Computed values

At the AM05 level, CuSO4·5H2O [P-1] shows a spin moment of Cu of 0.67 μB.